{"formula": "a-InGaZnO4 model prepared by cooling at 270 K/ps", "case": "Ga atom (bonded to 4 O; to 5 O without the defect; 3.95 Å from the defect) at an O vacancy holding one H (charge -1; as H on metal; the missing O was bonded to 2 In and 2 Ga; nearest metals Ga at 2.1 Å, In at 2.4 Å, Ga at 2.4 Å, In at 2.8 Å and In at 3.2 Å)", "xc": "LAK on r2SCAN geometries", "remark": "such values missed their lab check; a learned potential made the glass; it may ionize in a larger cell; metals trap two of the electrons, and in HSE06 such forms are almost never as stable as charge +1; includes a lasting rearrangement of the glass; the sign means little, as η is near 1", "C_Q(⁷¹Ga) [MHz]": 19.4}